| crystal | symmetry | system | method | remark | result |
|---|---|---|---|---|---|
| ScZrSnC | P-6m2, #187 | - | PBEsol | - | electronic density of states near the Fermi level (within about 0.2 eV) 0.326 states/eV per atom; G_Hill 80.36 GPa; VRH-averaged elastic modulus E 196.7 GPa; c11 236.8 GPa; c12 65.42 GPa; c13 61.06 GPa |
| Ta2TiVN4 | P4mm, #99 | - | vdW-DF-cx | - | electronic density of states near the Fermi level (within about 0.2 eV) 0.536 states/eV per atom |
| SrPdCu4 | P-6m2, #187 | - | r2SCAN | - | electronic density of states near the Fermi level (within about 0.2 eV) 0.281 states/eV per atom; Drude plasma energy ħω_p averaged over directions 4.853 eV; basal-plane Drude plasma energy ħω_p 4.789 eV; Drude plasma energy ħω_p along the c axis 4.977 eV; ρ0λ averaged over transport directions 15.80 10⁻¹⁶ Ω m²; in-plane ρλ product 16.45 10⁻¹⁶ Ω m² |
| LaScPd2 | P4/mmm | - | LDA | - | electronic density of states near the Fermi level (within about 0.2 eV) 0.966 states/eV per atom; average Fermi velocity 4.100 10⁵ m/s |
| ordered Ta0.5Nb0.5W0.5Mo0.5 | I4/mmm, #139 | ε_biax = -1.5% in the (001) plane | LDA | - | electronic density of states near the Fermi level (within about 0.2 eV) 0.603 states/eV per atom; strain energy per atom 10.79 meV/atom; mean in-plane normal stress in the tension-positive convention -7.304 GPa |
| L12 PtNi3 | - | biaxially strained by +2% in the (110) plane, cell otherwise fixed | WC | - | electronic density of states near the Fermi level (within about 0.2 eV) 1.682 states/eV per atom; average Fermi velocity 2.463 10⁵ m/s; DOS spin polarization near EF -66.27 %; largest local magnetic moment (spin contribution) 0.732 μB |
| Ca2Os2Ge2C | C2/m, #12 | same cell size and shape as Ca2Fe2Ge2C | r2SCAN | - | electronic density of states near the Fermi level (within about 0.2 eV) 0.320 states/eV per atom |
| ZrHfZn4 | F-43m | - | r2SCAN | - | electronic density of states near the Fermi level (within about 0.2 eV) 1.157 states/eV per atom |
| ordered HfPtZn0.5Hg0.5 | C2/m, #12 | ε_biax = +0.8% in the (001) plane | PBEsol | - | electronic density of states near the Fermi level (within about 0.2 eV) 0.390 states/eV per atom; strain energy per atom 1.792 meV/atom; mean in-plane normal stress in the tension-positive convention 2.029 GPa |
| LaHgS2 | Pmma, #51 | same cell size and shape as LaAuS2 | r2SCAN+SOC | - | electronic density of states near the Fermi level (within about 0.2 eV) 0.632 states/eV per atom |
| Ru2Pt3Ag | P4/mmm, #123 | - | vdW-DF2 | - | electronic density of states near the Fermi level (within about 0.2 eV) 1.333 states/eV per atom |
| ScTaAl4 | F-43m, #216 | - | PBEsol | - | electronic density of states near the Fermi level (within about 0.2 eV) 0.278 states/eV per atom; G_Hill 98.22 GPa; VRH-averaged elastic modulus E 233.0 GPa; c11 265.2 GPa; c12 53.02 GPa; c44 93.30 GPa |
| MgSn2HgTe4 | P2/m | - | r2SCAN | - | electronic density of states near the Fermi level (within about 0.2 eV) 0.290 states/eV per atom |
| ZrCuGa2 | P4/mmm | at 1.5 GPa | PBEsol | - | electronic density of states near the Fermi level (within about 0.2 eV) 0.349 states/eV per atom; average Fermi velocity 6.004 10⁵ m/s |
| CaLaAu2As2 | P-3m1, #164 | - | HSE06 | - | electronic density of states near the Fermi level (within about 0.2 eV) 0.305 states/eV per atom |
| TiNbAu | P4/nmm, #129 | ε_[100] = +0.8%, uniaxial | LDA | - | electronic density of states near the Fermi level (within about 0.2 eV) 0.923 states/eV per atom |
| Lu2AgSn | Fm-3m, #225 | - | LDA | - | electronic density of states near the Fermi level (within about 0.2 eV) 0.999 states/eV per atom; average Fermi velocity 3.127 10⁵ m/s |
| Au4AgIn | C2/m, #12 | ε_[001] = -1.6%, uniaxial | HSE06 | - | electronic density of states near the Fermi level (within about 0.2 eV) 0.267 states/eV per atom; strain energy per atom 1.509 meV/atom; uniaxial stress (+ tensile, − compressive) -1.245 GPa |
| Ag5Al | P4/mmm, #123 | ε_[100] = -0.75%, uniaxial | r2SCAN+rVV10 | - | electronic density of states near the Fermi level (within about 0.2 eV) 0.272 states/eV per atom |
| Ir3Ga2B | Pmm2, #25 | - | r2SCAN+SOC | - | electronic density of states near the Fermi level (within about 0.2 eV) 0.275 states/eV per atom |
| Cu5Ge | R32, #155 | biaxially strained by +2.4% in the (0001) plane, cell otherwise fixed | HSE06 | - | electronic density of states near the Fermi level (within about 0.2 eV) 0.252 states/eV per atom; strain energy per atom 12.61 meV/atom; mean in-plane normal stress in the tension-positive convention 6.107 GPa |
| CuPt4 | I4/m, #87 | - | HSE06 | - | electronic density of states near the Fermi level (within about 0.2 eV) 0.667 states/eV per atom |
| BeMn3Te4 | P3m1, #156 | - | AM05 | not the ground state | electronic density of states near the Fermi level (within about 0.2 eV) 0.570 states/eV per atom; DOS spin polarization near EF -86.24 %; largest local magnetic moment (spin contribution) 4.305 μB |
| TaCuGe | P63/mmc, #194 | same cell size and shape as ZrCuGe | WC | - | electronic density of states near the Fermi level (within about 0.2 eV) 0.422 states/eV per atom |
| ordered NbSe0.75S0.25 | P-6m2, #187 | at a pressure of 15 GPa | PBEsol | doubtful: the average over energy may be far from the value at the Fermi level itself, and can even change the other way | electronic density of states near the Fermi level (within about 0.2 eV) 0.504 states/eV per atom |
| MnCoZn4 | P4/mmm | - | HSE06 | - | electronic density of states near the Fermi level (within about 0.2 eV) 0.213 states/eV per atom; DOS spin polarization near EF -6.61 %; largest local magnetic moment (spin contribution) 4.253 μB |
| Ti4Mo | I4/m | - | HSEsol | - | electronic density of states near the Fermi level (within about 0.2 eV) 1.117 states/eV per atom |
| AgNi4Sn | F-43m, #216 | same cell size and shape as AgCu4Sn | LDA | - | electronic density of states near the Fermi level (within about 0.2 eV) 1.190 states/eV per atom |
| TiVGe | I4/mmm, #139 | - | rev-vdW-DF2 | - | electronic density of states near the Fermi level (within about 0.2 eV) 0.596 states/eV per atom |
| YRu2GeSi | I4mm, #107 | ε_biax = +2% in the (001) plane | HSE12+SOC | doubtful: the average over energy may be far from the value at the Fermi level itself, and can even change the other way | electronic density of states near the Fermi level (within about 0.2 eV) 0.324 states/eV per atom |
| A15 V3Sn | - | ε_[110] = -1%, uniaxial | PBEsol+SOC | - | electronic density of states near the Fermi level (within about 0.2 eV) 1.619 states/eV per atom |
| Ru3P2 | P-3m1, #164 | - | optB86b-vdW | - | electronic density of states near the Fermi level (within about 0.2 eV) 0.545 states/eV per atom |